Calculated properties

Crystal & Space group & Case & Functional & Remark & Formation energy [eV] \\
\hline
HgZn7S4Te4 & P3m1 & neutral Zn vacancy (site 4 of 7), 48-atom cell, from the pure elements & r2SCAN+D3(BJ)-ATM & - & 1.84 \\
La2Cu3Si & P63/mmc, hexagonal & neutral Cu vacancy, 36-atom cell, from the pure elements & SOGGA & doubtful: it includes the strain energy of another functional's geometry & 0.97 \\
Mo2SSe2Te & P-6m2, hexagonal & neutral Mo vacancy (next to 3 Se and 3 Te), 36-atom cell, from the pure elements & N12 & doubtful: it includes the strain energy of another functional's geometry & 4.52 \\
KFeAgF6 & C2, monoclinic & neutral F vacancy (site 3 of 3), 27-atom cell, from the pure elements & HSE & doubtful: the cells may be in different spin or electronic states, so their differences needn't come from the stated change & 1.94 \\
Ga7P3AsSb3 & Cm & neutral Ga vacancy (site 1 of 7), 42-atom cell, from the pure elements & r²SCAN & doubtful & 1.88 \\
Au3Ag7In2 & P3m1 & neutral In vacancy (next to 3 Ag, 3 Au and 6 In), 48-atom cell, from the pure elements & r2SCAN+rVV10 & doubtful & -0.16 \\
BaIrPtO6 & P312 & neutral O vacancy, 27-atom cell, from the pure elements & r²SCAN & - & 2.52 \\
In3GaP4 & I212121 & neutral P-on-In antisite (site 2 of 3), 32-atom cell, from the pure elements & HSE & doubtful: it includes the strain energy of another functional's geometry & 2.98 \\
In3Ga4As7 & P1, triclinic & neutral Ga vacancy (site 4 of 4), 28-atom cell, from the pure elements & SevenNet-0 (machine-learned potential) & - & 1.89 \\
CsMgTlF4 & I4mm, tetragonal & neutral Tl-on-Cs antisite defect, 35-atom cell, from the pure elements & BLYP & doubtful: it includes the strain energy of another functional's geometry & 1.67 \\
Sr2HgPBi & P21/m, monoclinic & neutral P-on-Hg antisite defect, 30-atom cell, from the pure elements & AM05 & doubtful: it includes the strain energy of another functional's geometry & 0.82 \\
B7P4AsSb2 & Cm, monoclinic & neutral Li interstitial, 42-atom cell, from the pure elements & r2SCAN+D3(BJ) & doubtful: it includes the strain energy of another functional's geometry & 1.25 \\
CaSn4Se5 & Immm, orthorhombic & neutral Sn vacancy (site 2 of 2), 30-atom cell, from the pure elements & TM & doubtful: it includes the strain energy of another functional's geometry & 1.00 \\
Al4P3As & Amm2, orthorhombic & neutral P self-interstitial, 32-atom cell, from the pure elements & PET-OMat-S+D3(BJ) (machine-learned potential) & - & 3.04 \\
Ba2Ag4Sn3Ge & P-4m2 & neutral Ag-on-Sn antisite (4-fold site), 30-atom cell, from the pure elements & rev-vdW-DF2 & doubtful: it includes the strain energy of another functional's geometry & 0.35 \\
MgYAu4Al2 & R-3m, rhombohedral & neutral Al vacancy, 32-atom cell, from the pure elements & GGA-PBEsol & - & 1.48 \\
Y3Zn & P4/mmm, tetragonal & neutral Zn self-interstitial, 32-atom cell, Y-rich & HSE & doubtful: it includes the strain energy of another functional's geometry & 1.19 \\
CsLaSTe & R3m, rhombohedral & neutral Cs vacancy, 28-atom cell, from the pure elements & r²SCAN & - & 3.09 \\
Ti6CuZn & P4/mmm & neutral Ti-on-Cu antisite, 32-atom cell, from the pure elements & LDA & doubtful: it includes the strain energy of another functional's geometry & 0.15 \\
La3Ir3Ga2 & P21/m, monoclinic & neutral La vacancy (8-fold site), 32-atom cell, from the pure elements & vdW-DF-C09 & doubtful: it includes the strain energy of another functional's geometry & 4.06 \\
MgPb3Se2Te2 & R3m & neutral Pb vacancy (site 2 of 3), 32-atom cell, from the pure elements & GGA-PBEsol & - & 1.94 \\
Cd4OF6 & P42/nmc, tetragonal & neutral Cd self-interstitial, 44-atom cell, from the pure elements & SevenNet-0+D3(BJ) (machine-learned potential) & - & 0.62 \\
In5GaAs4Sb2 & Pmm2, orthorhombic & neutral In vacancy (site 4 of 5), 24-atom cell, from the pure elements & HSE & doubtful: it includes the strain energy of another functional's geometry & 2.92 \\
YRh3Sn2 & P6mm, hexagonal & neutral Sn vacancy, 36-atom cell, from the pure elements & GGA-PBEsol & - & 3.56 \\